Simulation summary

Compound	System	Theory	Remark	log10 of the forward rate constant from the adsorbed state (s⁻¹) at 400 °C
a-SiO2 with an OH site density of 4.1 sites/nm²	reaction [C11H19O2]* + MoCl5 → Cl* + [C11H19O2]MoCl4* at a full inhibitor layer of 2,2,6,6-tetramethyl-3,5-heptanedione (enol) (bound by Hthd + OH* → C11H19O2* + H2O; 1.4 per nm²), less one molecule per cell,, 1.45 nm² periodic slab, gas held at 10 Pa	transition-state theory on optB88-vdW//r2SCAN+rVV10	not checked against measurements; from a constrained structure, not a true saddle; one patch of a glass that a learned potential made; the slab has a lower form; with estimated vibrations	-17.6